Simulation summary

Measurements on CsGeTaS5 (P-1) find a density of 4.363 g/cm³ (triclinic, calculated from X-ray cell). According to r²SCAN, CsGeTaS5 (P-1) has a density of 4.11 g cm⁻³, a decomposition energy (negative if stable) of -14 meV/atom and an atomization energy per atom of 4.44 eV atom⁻¹. At the r²SCAN level, Y3ZrRh4 (P4/mmm) shows a density of 8.23 g cm⁻³, a decomposition energy (negative if stable) of 8 meV/atom, an atomization energy per atom of 5.84 eV atom⁻¹ and a DOS(EF) of 0.50 per eV per atom. Measurements on WO3 (P21/c) find a density of 7.3 g/cm³ and a cohesive energy of 2439.8 kJ/mol (atomisation enthalpy at 298 K). According to r²SCAN, ReO3-type WO3 (treated as non-magnetic) has a density of 7.04 g cm⁻³ and an atomization energy per atom of 6.39 eV atom⁻¹. According to r²SCAN, Sc5HfN6 (C2/m) has a density of 5.92 g cm⁻³, an atomization energy per atom of 6.79 eV atom⁻¹ and a DOS(EF) of 0.12 per eV per atom. At the r²SCAN level, Co2NiGe2 (Pmma) shows a density of 8.71 g cm⁻³, a decomposition energy (negative if stable) of 29 meV/atom, an atomization energy per atom of 4.49 eV atom⁻¹ and a DOS(EF) of 0.46 per eV per atom. According to r2SCAN0, Ba11Sr4YO16 (I4/mmm) has a density of 5.88 g cm⁻³ and a decomposition energy (negative if stable) of 65 meV/atom. At the r²SCAN level, Nb5Pt3 (P63/mcm) shows a density of 12.47 g cm⁻³, a decomposition energy (negative if stable) of 142 meV/atom, an atomization energy per atom of 6.59 eV atom⁻¹ and a DOS(EF) of 0.84 per eV per atom. At the HSE level, Pr3OsO7 (Cmcm) shows a density of 7.65 g cm⁻³ and a decomposition energy (negative if stable) of -21 meV/atom. According to r²SCAN, ordered GaSb0.125P0.875 (F-43m) has a density of 4.38 g cm⁻³, a decomposition energy (negative if stable) of 43 meV/atom and an atomization energy per atom of 3.50 eV atom⁻¹. In the lab, CaWO4 (I41/a) shows a density of 6.12 g/cm³ (293 K). At the r²SCAN level, CaWO4 (I41/a) shows a density of 6.13 g cm⁻³ and an atomization energy per atom of 6.44 eV atom⁻¹. At the r2SCAN+rVV10 level, In2TeS4 (I4/m) shows a density of 4.51 g cm⁻³, a decomposition energy (negative if stable) of 48 meV/atom and an atomization energy per atom of 3.38 eV atom⁻¹. At the r2SCAN+U level, ordered CrHf0.125Ti0.875F6 (I4/mmm) shows a density of 3.04 g cm⁻³ and a decomposition energy (negative if stable) of 74 meV/atom. According to r²SCAN, ordered CdSe0.5S0.5 (P-4m2) has a density of 5.16 g cm⁻³, a decomposition energy (negative if stable) of 7 meV/atom and an atomization energy per atom of 2.68 eV atom⁻¹. According to r²SCAN, HfTa3C4 (Pm-3m) has a density of 14.01 g cm⁻³, a decomposition energy (negative if stable) of 12 meV/atom, an atomization energy per atom of 8.37 eV atom⁻¹ and a DOS(EF) of 0.27 per eV per atom. According to r2SCAN+rVV10, Al2SiTe (I-42d) has a density of 3.32 g cm⁻³, a decomposition energy (negative if stable) of 42 meV/atom and an atomization energy per atom of 3.88 eV atom⁻¹. At the r²SCAN level, Rb2U2O7 (P21/c) shows a density of 6.41 g cm⁻³, a decomposition energy (negative if stable) of 12 meV/atom and an atomization energy per atom of 5.99 eV atom⁻¹. According to r²SCAN, Na6CuGe2 (R-3m) has a density of 2.66 g cm⁻³, a decomposition energy (negative if stable) of -3 meV/atom, an atomization energy per atom of 2.11 eV atom⁻¹ and a DOS(EF) of 0.28 per eV per atom. At the r²SCAN level, LaAuIn (P-62m) shows a density of 9.81 g cm⁻³, a decomposition energy (negative if stable) of -44 meV/atom, an atomization energy per atom of 4.12 eV atom⁻¹ and a DOS(EF) of 0.44 per eV per atom. According to r²SCAN, NdMnO4 (P21/c) has a density of 5.56 g cm⁻³ and a decomposition energy (negative if stable) of -29 meV/atom. According to rev-vdW-DF2, Sr2IrZnH (R3m) has a density of 5.80 g cm⁻³ and a DOS(EF) of 0.147 per eV per atom. At the r2SCAN+rVV10 level, ordered MnSb0.25As0.75 (P-6m2) shows a density of 6.48 g cm⁻³, a decomposition energy (negative if stable) of 28 meV/atom, an atomization energy per atom of 3.60 eV atom⁻¹ and a DOS(EF) of 0.41 per eV per atom. At the HSEsol level, SrMg7Cd24Te32 (Fmm2) shows a density of 5.34 g cm⁻³ and a decomposition energy (negative if stable) of 19 meV/atom. According to r²SCAN, Sr3Zn3Al2 (Cmcm) has a density of 4.10 g cm⁻³, a decomposition energy (negative if stable) of 19 meV/atom, an atomization energy per atom of 2.37 eV atom⁻¹ and a DOS(EF) of 0.49 per eV per atom. At the r2SCAN+rVV10 level, Pt2SnSe3 (P-3m1) shows a density of 9.78 g cm⁻³, a decomposition energy (negative if stable) of 118 meV/atom, an atomization energy per atom of 4.40 eV atom⁻¹ and a DOS(EF) of 0.48 per eV per atom.